Calculated properties

* Ba4CuN3 (P2/c): r2SCAN crystal density 5.63 g/cm³, energy above the convex hull of competing phases 147 meV per atom, atomization energy per atom 3.73 eV atom⁻¹
* Mn3Al2SiO10(OH)2 (P2/m): r²SCAN+rVV10 largest atom-resolved magnetic moment 2.37 Bohr magnetons, magnetic polarization J 0.00 T, energy advantage of parallel spin alignment over the best alternative arrangement -41.5 meV per magnetic atom
* AgAlTe2 (silver aluminum telluride) (I-42d), (2 1 1) face: r2SCAN surface energy σ 0.41 J/m2
* rock-salt barium telluride (Fm-3m): the RPA on two polymorphs change in the energy above the starting phase on going from DFT to RPA 0.0 meV per atom, RPA energy relative to the starting structure 0.0 meV per atom
* NiSnSb2S6 (P21/c), no spin: r²SCAN+rVV10 crystal density 4.66 g/cm³, atomization energy per atom 3.58 eV atom⁻¹
* SrLaAlTiO6 (F-43m): HSE06 volume per atom 11.3 Å^3/atom
* iridium tungsten oxide (IrWO6) (R-3): r2SCAN crystal density 7.48 g/cm³, atomization energy per atom 5.42 eV atom⁻¹, electronic density of states at the Fermi level N(E_F) 0.133 per eV per atom
* CuSnO3 (P63/mmc): r²SCAN+U crystal density 6.78 g/cm³, electronic density of states at the Fermi level N(E_F) 0.082 per eV per atom
* SiAs2Se5 (P-1): r²SCAN+rVV10 net spin moment 0.00 μB/atom
* vanadium tungsten silicide (V5W4Si7) (I222), no spin: r2SCAN volume per atom 13.3 Å^3/atom
* thallium beryllium tin telluride (Tl2BeSnTe4) (I-42m), (1 1 0) face: r²SCAN+rVV10 surface energy σ 0.30 J/m2
* Li2C2O4·10H2O (P-1): r²SCAN+rVV10 volume per atom 8.0 Å^3/atom
* dysprosium vanadium oxide (DyV2O4) (Fddd): r²SCAN+U bulk modulus K 180 GPa
* chromium iron arsenide (CrFe3As3) (C2/m): r²SCAN+rVV10 largest atom-resolved magnetic moment 3.01 Bohr magnetons, magnetic polarization J 1.23 T, magnitude of the spin polarization at the Fermi level 1 %, energy advantage of parallel spin alignment over the best alternative arrangement 16 meV per magnetic atom
* Ge3WN6 (P21): r2SCAN crystal density 5.67 g/cm³, energy above the convex hull of competing phases 189 meV per atom, atomization energy per atom 4.90 eV atom⁻¹
* P4S10 (R3): r²SCAN+rVV10 volume per atom 29.8 Å^3/atom
* SrIn2RuO6 (P63): r2SCAN crystal density 6.47 g/cm³, energy above the convex hull of competing phases 83 meV per atom, atomization energy per atom 4.86 eV atom⁻¹
* Ti2SiN4 (Fd-3m): r2SCAN volume per atom 9.9 Å^3/atom
* SiTeSe (P21/c): r²SCAN+rVV10 crystal density 4.23 g/cm³, energy above the convex hull of competing phases 16 meV per atom, atomization energy per atom 3.62 eV atom⁻¹
* Hf6Zr2C (P-3m1): r2SCAN formation enthalpy -0.24 eV atom⁻¹
* CdAs (Pbca), start: HSE06: G0W0 from HSE06 with spin-orbit coupling G₀W₀ margin of the topological class 2.28 eV, signed inversion gap at the G0W0 level (negative when bands are inverted) 2.28 eV
* platinum gold iridium oxide (Pt2Au2IrO5) (Pm): r2SCAN (remark: the magnetic order is undecided) magnitude of the spin polarization at the Fermi level 1 %
* Rb2K4CdP2Te (R-3m), start: r²SCAN: G0W0 from r²SCAN min. E_g^dir (G0W0, r2SCAN start) 2.23 eV, difference between the direct and fundamental band gaps (G0W0 from r2SCAN) 0.05 eV
* magnesium vanadium nitride (MgVN2) (P2/c): r2SCAN calculated direct gap E_g^dir 0.47 eV